DFT results

CsYIr₄Ge₄ (space group No. 123) by r²SCAN+rVV10 → net magnetization 0.00 μB per atom
Ti₉Si₅Te₂ (space group No. 132) by r2SCAN → theoretical density 5.24 g/cc, decomposition energy ΔE_d (compound minus competing phases) 278 meV atom⁻¹, crystal binding energy relative to isolated atoms 4.92 eV per atom, D(E_F) 0.65 per eV per atom
ZrWMo (space group Imma), (101) surface by PBEsol → surface energy γ 3.22 J/m2
Ni3Pt2Be4 (space group I4/mmm), neutral Pt vacancy by r2SCAN → change in net magnetic moment per vacancy -2.12 μ_B
dizirconium trioxide (space group No. 164) by r2SCAN → formation energy per atom -3.13 eV per atom
BaCuInS₃ (space group No. 33) by r²SCAN+rVV10 → formation energy per atom -1.18 eV per atom
ordered GeTe₀.₅Se₀.₅ (space group No. 186) by r²SCAN+rVV10 → formation energy per atom -0.14 eV per atom
FeOF (space group Pnma) by r²SCAN+U → maximum local magnetic moment 3.86 μ_B, volume magnetization μ_0M 0.00 T, FM stabilisation energy against the most favourable competing order -216 meV per magnetic atom [measured: FeOF (tetragonal, P42/mnm): ordered moment = 4.8 μB (for Fe, neutron diffraction)]
Rb₁₆K₁₅InO₈Cl₁₆ (space group No. 8), (001) surface by r²SCAN+rVV10 → surface energy γ 0.27 J/m2
IrPd₇Bi₂Sb₆ (space group No. 164), (101̄0) surface by RPBE → hydrogen adsorption energy calculated with the RPBE functional -0.23 eV, sulfur adsorption energy calculated with the RPBE functional -0.23 eV, difference in energy of adsorption (H minus S) at the GGA-RPBE level 0.00 eV
Sr₃Yb₂As₃ (space group No. 193) by r²SCAN+rVV10 (remark: the magnetic order is undecided) → maximum local magnetic moment 0.06 μ_B, volume magnetization μ_0M 0.05 T
CsMgInTe3 (space group Cmcm) by a learned potential, on a structure that the potential relaxed and DFT didn't → equilibrium volume V_0 from ML force field relaxation only (no DFT relaxation) 35.71 Å³ per atom, formation energy from a machine-learning potential on its own relaxed structure without DFT relaxation -0.910 eV per atom, machine-learned force field energy above the hull of competing phases (MLFF-optimised geometry, not optimised by DFT) 38 meV atom⁻¹
Ca₉Ge₂S₈ (space group No. 11) by r2SCAN → calculated E_g 0.00 eV
Ta₆PdTe (space group No. 63) by PBEsol → cell volume per atom 18.9 Å³ per atom
Ga₅Al₃GeO₁₄ (space group No. 1), (011̄) surface by PBEsol → surface energy γ 0.99 J/m2
copper aluminium ditelluride (space group No. 115) by r²SCAN+rVV10 → cell volume per atom 27.0 Å³ per atom
Ti₂FeCo₃Sn₂ (space group No. 224) by r2SCAN → net magnetization 0.37 μB per atom
KCoB₃O₆ (space group No. 20) by r2SCAN → cell volume per atom 14.5 Å³ per atom
Zr₇Ni₂As₈ (space group No. 6), (102̄) surface, non-spin-polarized by r2SCAN → surface energy γ 1.14 J/m2
Mn₅Fe₅Ga₂ (space group No. 12) by r2SCAN → formation energy per atom -0.01 eV per atom
TaSeS (space group No. 160) by r²SCAN+rVV10 (remark: the magnetic order is undecided) → maximum local magnetic moment 0.32 μ_B, volume magnetization μ_0M 0.13 T, magnitude of the spin polarisation P at the Fermi energy 48 %, FM stabilisation energy against the most favourable competing order 1 meV per magnetic atom
Cs2LiLuCl6 (space group Fm-3m) by r2SCAN → net magnetization 0.00 μB per atom
RaNbO₃ (space group No. 194), (101̄2) surface by r²SCAN+rVV10 → surface energy γ 1.41 J/m2
rhenium triboride (space group No. 187), (101̄0) surface, slab: large by RPBE → carbon adsorption energy calculated with the RPBE functional 1.51 eV, oxygen adsorption energy calculated with the RPBE functional -0.51 eV, difference in energy of adsorption (C minus O) at the GGA-RPBE level 2.01 eV
YCdAsSe (space group No. 156) by r²SCAN+rVV10 → formation energy per atom -1.27 eV per atom
HoAl₃ (space group No. 166) by r2SCAN → minimum swap energy ΔE_swap over pairs of unlike atoms 3.42 eV
PbLaBi4OSe8 (space group Cm) by r²SCAN+rVV10 → formation energy per atom -0.84 eV per atom
ZrIr2Zn (space group P4/mmm), (001) surface by r2SCAN → surface energy γ 2.35 J/m2
KNa₁₁BiNb₃O₁₆ (space group No. 5) by HSE06 → calculated minimum direct band gap 3.96 eV
Zn₂SiS₄ (space group No. 5) by r2SCAN → net magnetization 0.00 μB per atom
Ni₂Cu₄₉Ge₆ (space group No. 8), (001) surface by r2SCAN (remark: on the NiCuGe side of (001), next to Cu and Ni) → energy barrier for dissociating gaseous H₂O on the surface (r²SCAN) 0.06 eV, dissociation barrier of adsorbed H₂O (r2SCAN) 0.65 eV, E_TS for H₂O dissociation in r2SCAN 0.06 eV, E_ads(dissociated H₂O, adjacent fragments, r2SCAN) -1.12 eV
Ba₂ScGeO₃ (space group No. 129) by r²SCAN+rVV10 → cell volume per atom 19.6 Å³ per atom